Computed values

r²SCAN gives a neutral hafnium vacancy defect (Vac_Hf) (17-fold site) in Hf3Cu6Ga5 (No. 12) (28-atom cell) an average outward movement of the atoms coordinating the defect site of -0.006 Å and a max. displacement of host atoms of 0.131 Å. MACE-MPA-0 (machine-learned potential) predicts that neutral zinc on the tin site (Zn_Sn) (site 2 of 4) in a sheet of MgSn4ZnO6 (36-atom cell, from the pure elements) has a formation enthalpy of 0.29 eV.